Calculated properties

Formula	Symmetry	System	Theory	Remark	Result
the aqueous cleavage of the Si-N bond of Si(NH2)2-NH in the ring Si(NH2)2NH(SiH2NH) (a cluster model of silicon nitride) by water	-	3 further explicit waters, in pure water, associative path	r2SCAN-D4/SMD//B3LYP-D4	this method missed its lab check; ωB97M-V's Si-N barriers are far below those from measured etch rates	activation free energy at 25 °C (largest rise from the reactants or any earlier minimum) 61.1 kJ mol⁻¹; log₁₀(k_TST/s⁻¹) per bond (pure H₂O, 25 °C) 2.1
vacancy-compensated Er-doped Pca2₁ HfO2, Er on 6.25% of cation sites and vacancies on 1.56% of O sites	-	(111) layer strained biaxially by 0%, random alloy modelled by a single Hf30Er2O63 SQS, no domain walls, long axis as 1 and polarization direction as 3, fluorite taken as the nonpolar reference	LDA	not checked against measurements	e33 piezoelectric coefficient -1.32 C/m²; e31 piezoelectric coefficient -1.01 C/m²; e32 piezoelectric coefficient -1.28 C/m²; e15 piezoelectric coefficient -0.10 C/m²; e24 piezoelectric coefficient 0.70 C/m²
rhombohedral HfO2 (111) slab model (space group R3, No. 146, 2 cation layers, no substrate)	-	hkl for a 5.1 × 5.1 × 5.1 Å cell, adsorbate-free, P+ and P− faces assigned as cut	HSE06 on r2SCAN+rVV10 geometries	not checked against measurements; the film left that phase as it relaxed, and what it became depends on the search	surface excess energy per unit area relative to the parent crystal, averaged over both sides 0.994 J m-2; energy above the bulk monoclinic (P21/c) polymorph 894.4 meV per cation; vacuum level on the side the polarization points toward minus that on the opposite side 0.00 eV
gas-phase reaction TeF2 + NH3 → TeF(NH2) + HF	-	-	transition-state theory on CCSD(T)//PBE0-D3(BJ)	not checked against measurements; the barrier from the reactants' complex may be much higher	log10 of the pseudo-first-order rate constant in s⁻¹ at 100 Pa of co-reactant and 200 °C -5.0; log10 of the pseudo-first-order rate constant in s⁻¹ at 100 Pa of co-reactant and 300 °C -3.7; log10 of the pseudo-first-order rate constant in s⁻¹ at 100 Pa of co-reactant and 400 °C -2.8
gaseous MoCl(CO)2⁻	-	triplet, anion of: dicarbonylchloromolybdenum	B2GP-PLYP-D3(BJ)//ωB97X-D3(BJ)	the singlet is spin-contaminated, so the true gap may differ much	singlet–triplet splitting ΔE_ST (singlet minus triplet, no ZPE) 0.13 eV
Bi adatom on free-standing graphene with a H-passivated six-atom pore (one ring missing), one H on each of the 6 rim atoms	-	-	RPBE on r2SCAN+rVV10 geometries	the same calculation in r2SCAN+rVV10 missed its lab check	adsorption energy at the most stable site, relative to the isolated atom (positive = bound) -0.11 eV; E_TS − E_free atom for penetration through the sheet 2.06 eV; energy of the lowest-energy site referenced to the adatom on the pristine sheet -0.01 eV; energy difference between the penetration transition state and an adatom on the pristine sheet, positive if the transition state is higher 1.94 eV
single lithium adatom on suspended monolayer HfS2 (1T polytype) without defects	-	saddle-point geometry for through-sheet diffusion	r2SCAN+rVV10	-	atom-to-midplane distance of the sheet 0.00 Å; net atomic charge of Li from Bader analysis 0.83 e; shortest Li–S interatomic distance 2.14 Å; shortest Li–Hf interatomic distance 2.37 Å; deformation energy of the sheet 2.41 eV
the reaction Ti(C6H6)2* → Ti(cyclo[CCHCHCHCHCH])(C6H6)* + H* on Si-terminated TiSi(210) (axes b < c < a)	-	-	optB88-vdW//rev-vdW-DF2	the same calculation in rev-vdW-DF2 missed its lab check	activation energy from the adsorbed reactant 0.39 eV; transition-state energy relative to the gas-phase reactant -0.72 eV
aqueous cleavage of the Si-Si bond of Si(BH3⁻)(SiH3)(OH)-SiH3 (a cluster model of silicon with boron) by OH⁻	-	3 additional explicit water molecules, 1 M etchant, associative mechanism	ωB97M-V/SMD//B3LYP-D4	this method missed its lab check; continuum solvation is poor at so high a charge	activation free energy at 25 °C (largest rise from the reactants or any earlier minimum) 73.6 kJ mol⁻¹; log10 k (Eyring, per bond, k in s⁻¹, 25 °C, 1 M etchant) -0.1; Eyring log(k_2/M⁻¹ s⁻¹) per bond at 25 °C and infinite dilution -0.1
gaseous IrO2(OH)2⁺	-	singlet, cation of: dihydroxodioxoiridium	ωB97X-D3(BJ)	-	ZPE correction 0.991 eV; lowest vibrational frequency in the harmonic approximation 228 cm^-1; ω_max (harmonic) 3720 cm^-1
gaseous Ga(AsH3)	-	name: (arsine)gallium	ωB97X-D3(BJ)	-	stockholder (Hirshfeld) charge on Ga -0.09 e; Hirshfeld charge on the arsine ligand 0.09 e; Ga Hirshfeld spin population 0.83; Hirshfeld spin population on the arsine ligand 0.17
hydroxylated (101) surface of α-cristobalite SiO2, 4.9 OH nm⁻², all single silanols	-	reaction O-H* + SiMe3(OMe) + NH3 → O-SiMe3* + MeOH + NH3 (first ligand exchange), 1.63 nm² surface cell	ωB97M-V//r2SCAN+rVV10	not checked against measurements	binding energy of both co-adsorbed molecules before reaction, negative if bound -1.47 eV; E_rxn (separated products vs. separated reactants) -0.36 eV; ΔE_rxn from the separated reactants to the separated products, at the most favourable site found -0.49 eV; reaction energy to the adsorbed product state, referenced to the separated reactants, before desorption -1.43 eV; overall ΔE for desorbing the two volatile by-products 1.06 eV
gas-phase dissociation WF6(PMe3)⁺ (in loosely held pieces) → WF6⁺ + PMe3	-	-	ωB97M-V//ωB97X-D3(BJ)	not checked against measurements	dissociation energy at 0 K 7.21 eV
bare α-Al2O3(0001)	-	recoil ejection of O from the surface, 1.37 nm² slab at 0 K, O launched at 14.14 eV along the outward normal from 0.14 Å below the top atom, 3 bonds to substrate Al, single run	r2SCAN molecular dynamics	-	elevation of O relative to its starting height at an elapsed time of 4.19 fs 0.54 Å; elevation of O relative to its starting height at an elapsed time of 8.7 fs 1.07 Å; elevation of O relative to its starting height at an elapsed time of 12.9 fs 1.52 Å; elevation of O relative to its starting height at an elapsed time of 18.65 fs 2.04 Å; elevation of O relative to its starting height at an elapsed time of 25.05 fs 2.56 Å; elevation of O relative to its starting height at an elapsed time of 32 fs 3.06 Å
non-crystalline InGaZnO4	-	O atom (bonded to 1 In and 2 Ga; 3.97 Å from the defect) at an O vacancy holding one H (charge -1; as H on metal; the missing O was bonded to 3 In and 1 Zn; nearest metals Zn at 1.7 Å, In at 2.0 Å, In at 2.3 Å, In at 2.3 Å and Zn at 3.0 Å)	r2SCAN	such values missed their lab check; a learned potential made the glass; it may ionize in a larger cell; metals trap two of the electrons, and in HSE06 such forms are almost never as stable as charge +1	¹⁷O quadrupole coupling constant (C_Q) 3.84 MHz; quadrupole asymmetry parameter η 0.64
organosilicate glass (SiCOH) with one methyl group to three Si (modelled as Si30C10O55H30)	-	reaction Si-O + H2 → Si-H + H-O of one molecule with one Si-O bond, at one 1.62 Å bond picked for a low transition state, with the attacked Si bonded to 4 O, and the leaving O to 2 Si at an angle of 122° to the bond, at the transition state	r2SCAN+rVV10	the glass is a bond-switching model	QTAIM charge of the attacked Si center 3.21 e; net Bader charge on the departing O -1.53 e; Bader charge on the attacking H atom of the molecule -0.53 e; net Bader charge on the transferring H 0.48 e
cubic boron arsenide	F-43m	P_B, q = +1, 1 unpaired spin, defect density 1e20 cm⁻³, without phonon-carrier scattering	PBEsol (partly with r2SCAN force constants) + T-matrix and Boltzmann transport	the same calculation in r2SCAN missed its lab check on dopants that give free carriers; leaves out scattering by the defect's spin or reorientation; rough, as its electronic state depends on the k-points	κ_lat at room temperature with the defects modeled as pure mass disorder 696 W m-1 K-1; κ_lat at room temperature with the defect modeled as a pure force-constant perturbation 140 W m-1 K-1
tetragonal (P42/nmc) Hf0.5Zr0.5O2 with Y on 6.25% of the cation sites and compensating vacancies on 1.56% of the O sites	-	clamped to the polar phase's (001) plane at -1% biaxial strain, in its own lowest orientation, one quasi-random Hf15Zr15Y2O63 cell	LDA	not checked against measurements	calculated band gap (counting any defect levels) 4.09 eV
aqueous cleavage of the Si-O bond of Si(OH)3-OB(OH)3⁻ (a cluster model of borosilicate glass) by water	-	associative mechanism, in pure water, 3 extra water molecules treated explicitly	PBE0-D3(BJ)/SMD//B3LYP-D4	this method missed its lab check; in ωB97M-V/SMD it lies below a neighboring minimum, so is no barrier from that side	ΔG‡(TS1) vs. separated reactants (Si–O formation + H transfer, 25 °C) 63.4 kJ mol⁻¹
freestanding (110)-oriented tetragonal Hf0.5Zr0.5O2 (P42/nmc) thin film with a thickness of 6 cation layers	-	indices in the a, b, c = 3.6, 3.6, 5.2 Å setting, Hf/Zr alternating plane by plane, after adsorption of 3 H2O per side per 26 Å² cell	r2SCAN+rVV10	not checked against measurements; some molecules are loosely bound and turn easily; sensitive to the arrangement of H; the k-mesh can miss a band edge	bulk-referenced EA on the higher-vacuum-level side of the slab 1.56 eV; electron affinity measured from the bulk E_C to the lower of the two surface vacuum levels 1.24 eV
amorphous In-Ga oxide (In:Ga = 1:1)	-	O atom (bonded to 1 In and 2 Ga; 3.80 Å from the defect) at an O vacancy holding one H (charge -1; as H on metal; the missing O was bonded to 3 In and 1 Ga; nearest metals In at 2.0 Å, Ga at 2.1 Å, In at 2.2 Å, In at 2.4 Å and Ga at 3.2 Å)	r2SCAN	such values missed their lab check; a learned potential made the glass; it may ionize in a larger cell; metals trap two of the electrons, and in HSE06 such forms are almost never as stable as charge +1	¹⁷O quadrupole coupling constant (C_Q) 5.11 MHz; quadrupole asymmetry parameter η 0.29
Mg+Ti co-substituted GaN in the zinc blende structure (cation site fractions: Mg 12.5%, Ti 12.5%)	-	relaxed lattice parameters and positions (zero stress), one Ga36Mg6Ti6N48 SQS, no configurational averaging	HSE06 on r2SCAN+rVV10 geometries	this method missed its lab check	calculated band gap (counting any defect levels) 3.18 eV
amorphous In-Ga-Zn oxide (In:Ga:Zn = 3:1:2)	-	In atom (bonded to 5 O and 1 H; to 5 O without the defect; 1.90 Å from the defect) at interstitial H (charge -1; as H on metal; nearest metals Zn at 1.8 Å, In at 1.9 Å, In at 2.8 Å, Zn at 3.1 Å and Ga at 3.3 Å)	r2SCAN	such values missed their lab check, which had only other elements; a learned potential made the glass; usually not the lowest form at this charge	nuclear quadrupole interaction constant C_Q(¹¹⁵In) 250 MHz; quadrupole asymmetry parameter η 0.75
β-Ga2O3(010) prehydroxylated to 5.8 terminal and 5.8 bridging OH per nm² and then modified by exchanging 2.9 OH per nm² for F	-	removal of one surface atom as GaF3(g), 1.37 nm² surface cell	rev-vdW-DF2//r2SCAN+rVV10	not checked against measurements; an upper bound	lowest-energy removal cost among the sites examined, any ligands taken off the surface 5.74 eV
substitutional P at a site 0.7 Å below the Mo(111) surface	-	-	BEEF-vdW on rescaled rev-vdW-DF2 geometries	the same calculation in rev-vdW-DF2 missed its lab check on pure metals	energy change on replacing one molybdenum atom with phosphorus drawn from gaseous PH3 less 3/2 H2, the removed atom going to solid molybdenum -1.58 eV; seg. energy (ref. like site at depth 5.2 Å, negative favors this site) -1.78 eV
beta-silicon nitride	P6_3/m	Pt_i, total spin moment of 1 μB in the +1 charge state and 0 μB in the 0 charge state	HISS	such values missed their lab check	Franck–Condon relaxation energy in charge state +1 after a vertical transition from charge state 0 1.13 eV; Franck–Condon relaxation energy in charge state 0 after a vertical transition from charge state +1 1.44 eV
the gas-phase dissociative ionization e⁻ + GaCl(NH2) → Ga(NH2) + Cl⁺ + 2 e⁻	-	-	r2SCAN-D4//ωB97X-D3(BJ)	not checked against measurements	reaction threshold energy from thermochemistry at 0 K 15.67 eV
subsurface H migration toward the (110) surface of Nb	-	1.6 H atoms/nm², from the most stable subsurface site within 2.15 Å of the surface to the most stable surface site, tunneling neglected	RPBE + harmonic transition-state theory on rescaled rev-vdW-DF2 geometries and vibrations	-	lg(k/s⁻¹) at 200 °C 11.4; lg(k/s⁻¹) at 300 °C 11.7; lg(k/s⁻¹) at 400 °C 12.0
Cu native-oxide surrogate, Cu2O(100) with 5.6 bridging OH per square nanometer	-	reaction C6H11O* + H* → C6H12O at a full inhibitor layer of 3-hexyne (bound by hexyne + H* → C6H11*; 2.8 per nm²), 1.43 nm² supercell	transition-state theory on HSE06-D3(BJ)//r2SCAN+rVV10	r2SCAN+rVV10 missed its lab check on layers' densities and losses	Arrhenius activation energy of the forward reaction at 250 °C 1.52 eV; log10 k_fwd (k_fwd in s⁻¹) at 250 °C -2.4; decadic logarithm of the reverse reaction rate constant, k in s⁻¹, at 250 °C 12.9; Arrhenius activation energy for desorption of the gaseous product at 250 °C 1.44 eV; log10 of the first-order rate constant for desorption of the gaseous product in s⁻¹ at 250 °C 5.3
gaseous Se(SiMe3)F⁻	-	doublet, rearranged, anion of: fluoro(trimethylsilyl)selenium	ωB97X-D3(BJ)	-	stockholder (Hirshfeld) charge on Se -0.30 e; stockholder (Hirshfeld) charge on F -0.30 e; Se Hirshfeld spin population 0.90; F Hirshfeld spin population 0.02
glassy AlN	-	one Kr atom, single-cell bottleneck, center-to-nearest-atom distance 1.99 Å in the pristine glass, closest approach 2.35 Å between Kr and Al	r2SCAN on r2SCAN+rVV10 geometries	not checked against measurements; a learned potential made the glass; bonds of the glass change; a lower path may be missing	activation energy of permeability (peak of the lowest-barrier path across the glass, gas-phase reference) 8.91 eV; percolation barrier for diffusion through the glass, measured from the deepest site 4.26 eV
LiCaPb	P-6m2	r2SCAN structure	PBEsol + Boltzmann transport with a constant relaxation time	the same calculation in r2SCAN missed its lab check on Hall coefficients for a constant mean free path	initial slope dρ_H/dB of the ordinary Hall resistivity for B ∥ a at 295 K (negative if electron-like) 18.7 ×10⁻¹⁰ m³/C; low-field ordinary R_H (295 K, H ∥ c) 18.9 ×10⁻¹⁰ m³/C; direction-averaged initial slope dρ_H/dB of the ordinary Hall resistivity at 295 K (negative if electron-like) 18.8 ×10⁻¹⁰ m³/C